Simulation summary

La6Co2Pd (P-31c) was studied in AM05 (remark: doubtful: it includes the strain energy of another functional's geometry), where its formation energy per atom equals -0.14 eV atom⁻¹. Within PET-MAD-S 1.6 (machine-learned potential), SrCuBi (P-6m2) is found to have a formation energy per atom of -0.63 eV atom⁻¹. Within r2SCAN, Zr<sub>4</sub>HfCrN<sub>6</sub> (C2/m) is found to have a formation energy per atom of -1.48 eV atom⁻¹. Mg<sub>4</sub>Pt<sub>2</sub>GaPb (P-6m2) was studied in mBEEF, where its formation energy per atom equals -0.60 eV atom⁻¹. Within LDA, LiMgBN<sub>2</sub> (I-4m2) is found to have a formation energy per atom of -1.23 eV atom⁻¹. Within PBEsol, CsMg<sub>2</sub>Ca<sub>2</sub>As<sub>3</sub> (Pmmm) is found to have a formation energy per atom of -0.77 eV atom⁻¹. Within PET-MAD-S 1.6+D3(BJ) (machine-learned potential), AlIn3Se4 (P1) (P1 order with 50% unlike pairs) is found to have a formation energy per atom of -0.71 eV atom⁻¹. Within PBEsol, CdZr2Mo (P4/mmm) is found to have a formation energy per atom of -0.13 eV atom⁻¹.